Simulation summary

Ge-substituted Pbca ZrO2 (antipolar orthorhombic), Ge/(all cations) = 6.25%, coherent with the (111) plane of the polar phase at -3% biaxial strain, in its own most stable orientation, one SQS supercell (Zr30Ge2O64)
functional: r2SCAN+rVV10
Q_Bader(Ge), mean: 2.52 e
Q_Bader(Zr), mean: 2.68 e
Q_Bader(O), mean: -1.34 e

Ge-doped monoclinic Hf0.5Zr0.5O2 (P21/c) with 6.25% of cation sites substituted, coherent with the (001) plane of the polar phase at -3% biaxial strain, in its own most stable orientation, one SQS supercell (Hf15Zr15Ge2O64)
functional: r2SCAN+rVV10
Q_Bader(Ge), mean: 2.54 e
Q_Bader(Hf), mean: 2.71 e
Q_Bader(Zr), mean: 2.68 e
Q_Bader(O), mean: -1.34 e

antipolar orthorhombic (Pbca) Hf0.5Zr0.5O2 with Ge on 18.8% of the cation sites, stress-free, one quasi-random Hf13Zr13Ge6O64 cell
functional: r2SCAN+rVV10
Q_Bader(Ge), mean: 2.50 e
Q_Bader(Hf), mean: 2.73 e
Q_Bader(Zr), mean: 2.69 e
Q_Bader(O), mean: -1.34 e